Calculated properties

| formula | case | theory | ⁶⁷Zn quadrupolar coupling constant CQ [MHz] | ∫(ρ↑ − ρ↓) dV over the atom's Voronoi cell [electrons] |
|---|---|---|---|---|
| ZnO | (Ag_{Zn}–N_{O}) defect complex, charge +3, spin 1/2, about Cs symmetry, nucleus: Zn with 3 O at 1.89 to 1.90 Å, 2.55 Å from the atom with the most spin | PBEsol on HSE06 geometries | 61.7 | 0.002 |